Computed values

Within PBEsol, Fe2PtPdNi2 (space group P4/mmm) is found to have a ΔH_f of -0.03 eV per atom. CdHg4Te5 (cadmium mercury telluride) (space group I-4, tetragonal) was studied in PBEsol+D3, where its ΔH_f equals -0.12 eV per atom. Within LDA, BrI3K2Pt (space group Amm2, orthorhombic) (remark: doubtful: it includes the strain energy of another functional's geometry) is found to have a ΔH_f of -1.21 eV per atom. Ba2LiAg3Ge4 (space group P-4m2) was studied in PBEsol, where its ΔH_f equals -0.34 eV per atom. Within PET-OMAD-S (machine-learned potential), Ir4Bi4TeS3 (space group R3) is found to have a ΔH_f of -0.24 eV per atom. Within LDA, Cs2NiH4 (cesium nickel hydride) (space group I4/mmm, tetragonal) (remark: doubtful: it includes the strain energy of another functional's geometry) is found to have a ΔH_f of -0.28 eV per atom. Sr3NbAl2O9 (space group P-3m1) was studied in PBEsol, where its ΔH_f equals -2.97 eV per atom. Nb2W2O11 (niobium tungsten oxide) (space group R-3m, rhombohedral) was studied in LDA (remark: doubtful: it includes the strain energy of another functional's geometry), where its ΔH_f equals -2.54 eV per atom. Within PBEsol, GeRhSc2Si (space group C2/m, monoclinic) is found to have a ΔH_f of -1.05 eV per atom. Within PBEsol, monoclinic Cu2GeS3 is found to have a ΔH_f of -0.37 eV per atom. In experiments on Cu2GeS3 (Cc), the formation enthalpy is -226 kJ/mol (298 K, EMF). Within HSE06, Mn3CoSi (manganese cobalt silicide) (space group P2_13, cubic) (remark: doubtful: it includes the strain energy of another functional's geometry) is found to have a ΔH_f of 0.28 eV per atom. Within SevenNet-l3i5+D3(BJ) (machine-learned potential), AsO5Ta (space group P4/n, tetragonal) is found to have a ΔH_f of -2.03 eV per atom. Within r2SCAN, La3Pt4Ge2 (lanthanum platinum germanide) (space group C2/m, monoclinic) is found to have a ΔH_f of -1.17 eV per atom. the Zr-Sc-Fe-Cu compound Zr2ScFe2Cu (space group I4mm, tetragonal) was studied in PBEsol, where its ΔH_f equals -0.21 eV per atom. Within PET-OMAD-S (machine-learned potential), Sr2YAgSe4 (strontium yttrium silver selenide) (space group P2/m, monoclinic) is found to have a ΔH_f of -1.58 eV per atom. Ag6BrClSe6Te2 (space group R3m, rhombohedral) was studied in PBEsol, where its ΔH_f equals -0.12 eV per atom. Within PET-OMat-S (machine-learned potential), SSc2Si (space group R-3m, rhombohedral) is found to have a ΔH_f of -1.27 eV per atom. Within HSE06, Ge3SiSn4 (space group P3m1, trigonal) (remark: doubtful: it includes the strain energy of another functional's geometry) is found to have a ΔH_f of 0.06 eV per atom. Within PET-OMAD-S (machine-learned potential), CuZnBi (space group Cmcm) (remark: doubtful: it includes the strain energy of another functional's geometry) is found to have a ΔH_f of 0.00 eV per atom. Within PBEsol, the Fe-Co-Al compound Fe5Co6Al (space group Immm, orthorhombic) is found to have a ΔH_f of -0.13 eV per atom. Within r2SCAN, Ba4Ga (space group I4/m) is found to have a ΔH_f of -0.21 eV per atom. BaMgO8S2 (space group R-3, rhombohedral) was studied in rMS-RPBEl (remark: doubtful: it includes the strain energy of another functional's geometry), where its ΔH_f equals -1.97 eV per atom. TlInAs2P4Se12 (space group P1) was studied in PBEsol, where its ΔH_f equals -0.12 eV per atom. Within HSE06, BaSrCuGe (barium strontium copper germanide) (space group R3m, rhombohedral) (remark: doubtful: it includes the strain energy of another functional's geometry) is found to have a ΔH_f of -0.39 eV per atom.